First-principles data

bcc Rb, +3% uniaxial deformation along [001] | r2SCAN+D3(BJ) | density of states within about 0.2 eV of the Fermi level 0.821 states/eV per atom | mean Fermi velocity 8.155 10⁵ m/s | energy relative to the unstrained cell -0.395 meV/atom | uniaxial stress, positive in tension -0.021 GPa
SnSi₇C₈ (Pm), -0.75% isotropic strain within the (001) plane | PBE | lattice constant a 5.430 Å | lattice constant b 3.128 Å | lattice constant c 10.37 Å | density 3.877 g/cm³ | mean distance to the nearest neighbour 1.897 Å | shortest distance from Sn to its first shell of neighbours 2.064 Å
Ga2TeS (Fmmm), at 4.5 GPa | r²SCAN | longest distance from S to its first shell of neighbours 2.290 Å | change in volume -11.69 %
TiNbCP (R3m) | PET-OMat-S (machine-learned potential) | formation energy -0.81 eV/atom